{"formula": "As2 Ca1 Cd2", "sg": "P-3m1, no. 164", "case": "(11-20)-oriented surface, t_film = 6.7 Å", "xc": "PBE", "average distance from each atom to its closest neighbor [angstrom]": 2.768, "slab thickness between the outermost nuclei [angstrom]": 4.860, "minimum atomic pair distance r_min [angstrom]": 2.713}
{"formula": "Al2 Ni1 Ru1", "sg": "P4/mmm, no. 123", "case": "(110)-oriented surface, t_film = 6.3 Å", "xc": "PBEsol", "average distance from each atom to its closest neighbor [angstrom]": 2.494, "slab thickness between the outermost nuclei [angstrom]": 4.247, "minimum atomic pair distance r_min [angstrom]": 2.419}
{"formula": "Ag3 Li1", "sg": "I4/mmm, no. 139", "case": "(100)-oriented surface, t_film = 6.0 Å", "xc": "PBEsol", "average distance from each atom to its closest neighbor [angstrom]": 2.770, "slab thickness between the outermost nuclei [angstrom]": 4.097, "minimum atomic pair distance r_min [angstrom]": 2.728}
{"formula": "Al1 Ga1 O3", "sg": "R-3, no. 148", "case": "(11-20)-oriented surface, t_film = 9.9 Å", "xc": "PBE", "average distance from each atom to its closest neighbor [angstrom]": 1.865, "slab thickness between the outermost nuclei [angstrom]": 9.439, "minimum atomic pair distance r_min [angstrom]": 1.768}
{"formula": "Al4 Ni3", "sg": "C2/m, no. 12", "case": "(001)-oriented surface, t_film = 13.6 Å", "xc": "PBEsol", "average distance from each atom to its closest neighbor [angstrom]": 2.381, "slab thickness between the outermost nuclei [angstrom]": 11.96, "minimum atomic pair distance r_min [angstrom]": 2.334}
{"formula": "V2RuCoSi2", "sg": "Pmn21", "case": "(100) surface, 7.4 Å film", "xc": "PBE", "average distance from each atom to its closest neighbor [angstrom]": 2.307, "slab thickness between the outermost nuclei [angstrom]": 6.300, "minimum atomic pair distance r_min [angstrom]": 2.192}
{"formula": "C1 Hf1 N1 Ti1", "sg": "P4/mmm, no. 123", "case": "(110)-oriented surface, t_film = 6.8 Å", "xc": "PBE", "average distance from each atom to its closest neighbor [angstrom]": 2.164, "slab thickness between the outermost nuclei [angstrom]": 4.594, "minimum atomic pair distance r_min [angstrom]": 2.039}
{"formula": "marcasite FeTe2", "case": "(010)-oriented surface, t_film = 15.4 Å", "xc": "PBEsol", "average distance from each atom to its closest neighbor [angstrom]": 2.498, "slab thickness between the outermost nuclei [angstrom]": 14.45, "minimum atomic pair distance r_min [angstrom]": 2.446}